r²SCAN run on CoNiRhSe4 [Cm] (remark: doubtful: the cells may be in different spin or electronic states, so their differences needn't come from the stated change) finished: calculated density = 7.467 g/cm³, mean nearest-neighbour distance = 2.406 Å, Ni-site bond length averaged over the 9 nearest neighbours = 2.706 Å